{"compound": "amorphous InGaZnO4 (cooled at 3 K/ps)", "system": "In atom (bonded to 6 O and 1 H; to 7 O without the defect; 2.03 Å from the defect) at an O vacancy holding two H (charge 0; as two H on metals; the missing O was bonded to 3 In and 1 Zn; nearest metals Zn at 1.9 Å, In at 2.2 Å, In at 2.2 Å, In at 2.3 Å and Ga at 3.1 Å)", "method": "HSE06 on r2SCAN geometries", "remark": "such values missed their lab check, which had only other elements; a learned potential made the glass", "C_Q(¹¹⁵In) [MHz]": 70}
{"compound": "amorphous mixed oxide of indium, gallium and zinc in the atomic proportions 4:2:3", "system": "In atom (bonded to 6 O; 3.49 Å from the defect) at an O vacancy holding one H (charge -1; as H on metal; the missing O was bonded to 2 In and 1 Ga; nearest metals In at 1.9 Å, In at 2.1 Å, Ga at 2.9 Å, In at 3.1 Å and Ga at 3.2 Å)", "method": "HSE06 on r2SCAN geometries", "remark": "such values missed their lab check, which had only other elements; a learned potential made the glass; it may ionize in a larger cell; metals trap two of the electrons, and in HSE06 such forms are almost never as stable as charge +1; includes a lasting rearrangement of the glass", "C_Q(¹¹⁵In) [MHz]": -124}
{"compound": "In2O3 (amorphous)", "system": "In atom (bonded to 6 O; 2.84 Å from the defect) at interstitial H (charge -1; as H on metal; nearest metals In at 1.9 Å, In at 2.0 Å, In at 2.8 Å, In at 2.8 Å and In at 3.1 Å)", "method": "HSE06 on r2SCAN geometries", "remark": "such values missed their lab check, which had only other elements; a learned potential made the glass; usually not the lowest form at this charge; includes a lasting rearrangement of the glass", "C_Q(¹¹⁵In) [MHz]": 322}
{"compound": "amorphous mixed oxide of indium, gallium and zinc in the atomic proportions 4:1:1", "system": "In atom (bonded to 6 O; 3.82 Å from the defect) at interstitial H (charge -1; as H on metal; nearest metals In at 1.8 Å, In at 2.0 Å, In at 2.9 Å, In at 3.0 Å and Ga at 3.0 Å)", "method": "LAK on r2SCAN geometries", "remark": "such values missed their lab check, which had only other elements; a learned potential made the glass; usually not the lowest form at this charge", "C_Q(¹¹⁵In) [MHz]": 268}